At the rev-vdW-DF2 level, inward diffusion of P at the Al-terminated θ-CuAl2(001) surface (1.4 P atoms/nm², from its most stable site on the surface to that 2.15 to 4.3 Å deep) (remark: not checked against measurements; the saddle leads to a state with a displaced host atom) shows an attempt frequency at 300 °C of 4.8e+12 s⁻¹.

At the rev-vdW-DF2 level, outward diffusion of F at the Ni/Si-terminated NiSi(111) surface (axes b < a < c, the most weakly bound atom of an adsorbed layer of 10.4 F atoms/nm² (8 per cell), with the others left on the surface, from its most stable site up to 2.15 Å deep to that on the surface) (remark: not checked against measurements; metastable, as a structure with another adatom moved lies lower; only for the fall into a nearer minimum, so the whole way out may be far slower; the saddle leads to a state with another adatom moved) shows an attempt frequency at 300 °C of 6.3e+12 s⁻¹.